First-principles data

Task: estimate the HSE result for an O vacancy with added Cl near the interface of amorphous Al2O3 on amorphous InGaZnO4 (6.4 Å into the amorphous InGaZnO4 from interface 1) (remark: one site in one model; includes a wider rearrangement of the stack; not checked against measurements).
Answer: binding energy (positive if bound) relative to a free Cl atom (charge +1 before and after) 3.09 eV

Q: What does HSE give for a Si dangling bond (backed by three N) with added Cl near the interface of SiO2 on Si3N4 (6.8 Å into the amorphous Si3N4 from interface 1) (remark: one site in one model; the site was built around H, so may be tight; a lower structure may be missing; not checked against measurements)?
A: The binding energy (positive if bound) relative to a free Cl atom (charge +1 before and after) is 0.15 eV, the binding energy (positive if bound) relative to a free Cl atom (Fermi level at mid-gap of amorphous Si3N4) is 2.15 eV and the binding energy (positive if bound) relative to a free Cl atom (Fermi level at the CBM of amorphous Si3N4) is 2.40 eV.

Task: estimate the HISS result for DB_Si (Si2O back-bond configuration) with added Cl near the Al$_{2}$O$_{3}$/Si(001) interface (0.6 Å into the Si from interface 2, the lower (001) face of Si against Al2O3) (remark: one site in one model; the site was built around H, so may be tight; a lower structure may be missing; not checked against measurements).
Answer: binding energy (positive if bound) relative to a free Cl atom (charge 0 before and after) 4.18 eV, binding energy (positive if bound) relative to a free Cl atom (Fermi level at the VBM of Si) 3.78 eV, binding energy (positive if bound) relative to a free Cl atom (Fermi level at mid-gap of Si) 4.18 eV and binding energy (positive if bound) relative to a free Cl atom (Fermi level at the CBM of Si) 3.55 eV

Q: What does HSE give for O vacancy with added Cl near the amorphous Al$_{2}$O$_{3}$/amorphous In$_{3}$GaZn$_{2}$O$_{8}$ interface (0.4 Å into the amorphous In3GaZn2O8 from interface 1) (remark: one site in one model; a lower structure may be missing; not checked against measurements)?
A: The binding energy (positive if bound) relative to a free Cl atom (Fermi level at the VBM of amorphous In3GaZn2O8) is 0.35 eV, the binding energy (positive if bound) relative to a free Cl atom (Fermi level at mid-gap of amorphous In3GaZn2O8) is 1.49 eV and the binding energy (positive if bound) relative to a free Cl atom (Fermi level at the CBM of amorphous In3GaZn2O8) is 2.62 eV.

Task: estimate the HISS result for the oxygen vacancy complexed with chlorine in the vicinity of the interface of amorphous Al$_{2}$O$_{3}$ with bixbyite-type In$_{2}$O$_{3}$(001) (2.4 Å into the bixbyite In2O3 from interface 1) (remark: one site in one model; not checked against measurements).
Answer: binding energy (positive if bound) relative to a free Cl atom (charge +1 before and after) 3.12 eV, binding energy (positive if bound) relative to a free Cl atom (Fermi level at the VBM of bixbyite In2O3) -0.42 eV, binding energy (positive if bound) relative to a free Cl atom (Fermi level at mid-gap of bixbyite In2O3) 1.36 eV and binding energy (positive if bound) relative to a free Cl atom (Fermi level at the CBM of bixbyite In2O3) 2.93 eV

Task: estimate the HISS result for O vacancy with added Cl near the amorphous SiO$_{2}$/amorphous InGaZnO$_{4}$ interface (6.4 Å into the amorphous InGaZnO4 from interface 1) (remark: one site in one model; a nearby site is lower; a lower state of another sort isn't counted; a lower structure may be missing; not checked against measurements).
Answer: binding energy (positive if bound) relative to a free Cl atom (Fermi level at the VBM of amorphous InGaZnO4) 0.19 eV and binding energy (positive if bound) relative to a free Cl atom (Fermi level at mid-gap of amorphous InGaZnO4) 1.97 eV

Task: estimate the r²SCAN result for a Si dangling bond (backed by three Si) with added Cl near the interface of nitrided SiO2 on Si(001) (1.4 Å into the Si from interface 1) (remark: one site in one model; the site was built around H, so may be tight; a lower structure may be missing; not checked against measurements).
Answer: binding energy (positive if bound) relative to a free Cl atom (charge 0 before and after) 3.88 eV, binding energy (positive if bound) relative to a free Cl atom (Fermi level at the VBM of Si) 3.88 eV, binding energy (positive if bound) relative to a free Cl atom (Fermi level at mid-gap of Si) 3.88 eV and binding energy (positive if bound) relative to a free Cl atom (Fermi level at the CBM of Si) 3.69 eV

Q: What does HSE give for a Ge dangling bond (backed by two Ge and one O) with added Cl near the interface of HfO2 on Ge(001) (0.3 Å into the Ge from interface 2, the lower (001) face of Ge against HfO2) (remark: one site in one model; the site was built around H, so may be tight; a lower structure may be missing; not checked against measurements)?
A: The binding energy (positive if bound) relative to a free Cl atom (charge 0 before and after) is 2.20 eV, the binding energy (positive if bound) relative to a free Cl atom (Fermi level at the VBM of Ge) is 2.20 eV, the binding energy (positive if bound) relative to a free Cl atom (Fermi level at mid-gap of Ge) is 1.90 eV and the binding energy (positive if bound) relative to a free Cl atom (Fermi level at the CBM of Ge) is 1.56 eV.

Q: What does r²SCAN give for an As dangling bond (backed by one Al, one Ga and one In) with added Cl near the interface of Al2O3 on As-terminated In0.5Ga0.5As(001) (0.8 Å into the In0.5Ga0.5As from interface 2, the lower As-terminated (001) face of In0.5Ga0.5As against Al2O3) (remark: one site in one model; the defect moves or rebonds away from this site; the site was built around H, so may be tight; a lower structure may be missing; the passivant doesn't stay bonded at the defect; includes a wider rearrangement of the stack; not checked against measurements)?
A: The binding energy (positive if bound) relative to a free Cl atom (Fermi level at the VBM of In0.5Ga0.5As) is 2.71 eV and the binding energy (positive if bound) relative to a free Cl atom (Fermi level at mid-gap of In0.5Ga0.5As) is 3.00 eV.

Q: What does r²SCAN give for a Ga dangling bond (backed by three N) with added Cl near the interface of Al2SiO5 on GaN(0001) (0.8 Å into the GaN from interface 1, the Ga face, (0001), of GaN against Al2SiO5) (remark: one site in one model; the site was built around H, so may be tight; a lower structure may be missing; includes a wider rearrangement of the stack; not checked against measurements)?
A: The binding energy (positive if bound) relative to a free Cl atom (charge +1 before and after) is -0.07 eV.

Task: estimate the HSE result for O vacancy with added Cl near the amorphous HfO$_{2}$/amorphous In$_{2}$O$_{3}$ interface (1.0 Å into the amorphous HfO2 from interface 1) (remark: one site in one model; not checked against measurements).
Answer: binding energy (positive if bound) relative to a free Cl atom (charge +1 before and after) 3.91 eV

Q: What does r²SCAN give for an As dangling bond (backed by two Ga) with added Cl near the interface of Al2O3 on As-terminated GaAs(001) (0.7 Å into the GaAs from interface 1, the upper As-terminated (001) face of GaAs against Al2O3) (remark: one site in one model; the site was built around H, so may be tight; a lower structure may be missing; the passivant doesn't stay bonded at the defect; the defect moves or rebonds away from this site; not checked against measurements)?
A: The binding energy (positive if bound) relative to a free Cl atom (charge 0 before and after) is 3.95 eV, the binding energy (positive if bound) relative to a free Cl atom (Fermi level at the VBM of GaAs) is 3.22 eV, the binding energy (positive if bound) relative to a free Cl atom (Fermi level at mid-gap of GaAs) is 3.64 eV and the binding energy (positive if bound) relative to a free Cl atom (Fermi level at the CBM of GaAs) is 3.56 eV.